The recoil ejection of Hf from the surface of rearranged form of bare monoclinic HfO2(001), then modified (O replaced by 2 F: 2.8 per nm²) (kick along the outward normal to the Hf atom, which has 4 Hf-O and 2 Hf-F bonds to the surface and lies 1.21 Å below the highest atom, 1.06 nm² cell at 0 K, one trajectory after a recoil of 17.24 eV, the departing fragment being the kicked atoms with any ligands that hung on them, less any that have broken away) was studied in r2SCAN molecular dynamics, where its peak retarding force on the leaving fragment equals 6.82 eV/Å and its Δz of the departing fragment at the maximum restoring force equals 0.58 Å. The recoil ejection of Cl from the surface of Si(110), with one H on each top Si atom, then modified (added HCl: 1.6 per nm²) (kick along the outward normal to the Cl atom, which has 1 Cl-Si bond to the surface and is outermost, 1.25 nm² cell at 0 K, one trajectory after a recoil of 4.276 eV, the departing fragment being the kicked atoms with any ligands that hung on them, less any that have broken away) was studied in r2SCAN molecular dynamics, where its peak retarding force on the leaving fragment equals 2.62 eV/Å and its Δz of the departing fragment at the maximum restoring force equals 1.72 Å. The recoil ejection of InCl from the surface of rearranged form of amorphous InGaZnO4 with OH, then modified (OH replaced by Cl: 3.4 per nm²) (kick along the outward normal to the group InCl as a whole, which has 4 In-O bonds to the surface and whose In lies 1.89 Å below the highest atom, 1.16 nm² cell at 0 K, one trajectory after a recoil of 14.02 eV, the departing fragment being the kicked atoms with any ligands that hung on them, less any that have broken away) was studied in r2SCAN molecular dynamics (remark: a learned potential made the glass), where its peak retarding force on the leaving fragment equals 4.44 eV/Å and its Δz of the departing fragment at the maximum restoring force equals 2.20 Å.